Simulation summary

When OH adsorbed on Mo(321) with a precoverage of 3.0 (CH3)3CN nm⁻² (1.67 nm² cell) is calculated with r²SCAN+rVV10//rev-vdW-DF2 (remark: the same calculation in rev-vdW-DF2 missed its lab check on clean surfaces; the layer has a lower arrangement that the search missed; the search may have missed a lower arrangement of the layer; the clean surface's cell may differ in width), the adsorption energy penalty vs. the clean surface (positive = weaker binding) is 0.15 eV.